Simulation summary

Calculations on gaseous CaCl2 (name: calcium dichloride) with r²SCAN-D4//ωB97X-D3(BJ) (remark: not checked against measurements) yield an ionization energy without geometry relaxation of 10.03 eV, an IE_ad of 9.43 eV, a vertical electron affinity of 0.86 eV, an electron affinity E(optimized neutral) − E(optimized anion) of 1.09 eV and a vertical detachment energy of the anion of 1.29 eV.
With ωB97M-V//ωB97X-D3(BJ), we obtain for gaseous Mg(OMe) (name: methoxomagnesium) (remark: not checked against measurements) an ionization energy without geometry relaxation of 7.34 eV, an IE_ad of 7.27 eV, a vertical electron affinity of 1.15 eV, an electron affinity E(optimized neutral) − E(optimized anion) of 1.26 eV and a vertical detachment energy of the anion of 1.29 eV.
With ωB97M-V//ωB97X-D3(BJ), we obtain for gaseous InMe(tBu) (name: (tert-butyl)(methyl)indium) (remark: not checked against measurements) an ionization energy without geometry relaxation of 6.58 eV, an IE_ad of 5.67 eV, a vertical electron affinity of 0.98 eV, an electron affinity E(optimized neutral) − E(optimized anion) of 1.36 eV and a vertical detachment energy of the anion of 1.56 eV.
Calculations on gaseous SnFBr3 (name: tribromofluorotin) with CCSD(T)//ωB97X-D3(BJ) (remark: not checked against measurements) yield an ionization energy without geometry relaxation of 11.30 eV, an IE_ad of 10.71 eV, a vertical electron affinity of 1.45 eV, an electron affinity E(optimized neutral) − E(optimized anion) of 2.55 eV and a vertical detachment energy of the anion of 3.42 eV.
Calculations on gaseous HfCp2Cl (name: chlorobis(cyclopentadienyl)hafnium) with B2GP-PLYP-D3(BJ)//ωB97X-D3(BJ) (remark: not checked against measurements) yield an ionization energy without geometry relaxation of 5.89 eV, an IE_ad of 5.86 eV, a vertical electron affinity of 0.29 eV, an electron affinity E(optimized neutral) − E(optimized anion) of 0.48 eV and a vertical detachment energy of the anion of 0.59 eV.
With PBE0-D3(BJ)//ωB97X-D3(BJ), we obtain for gaseous CuH2 (name: copper dihydride) (remark: not checked against measurements) an ionization energy without geometry relaxation of 9.85 eV and a vertical detachment energy of the anion of 2.61 eV.
With r²SCAN-D4//ωB97X-D3(BJ), we obtain for gaseous C3H8 (name: propane) (remark: this method's mean absolute error is over its lab check's limit) an ionization energy without geometry relaxation of 11.28 eV.
With r²SCAN-D4//ωB97X-D3(BJ), we obtain for gaseous [MgF2]2 (name: magnesium difluoride dimer) (remark: this method's mean absolute error is over its lab check's limit) an ionization energy without geometry relaxation of 11.61 eV.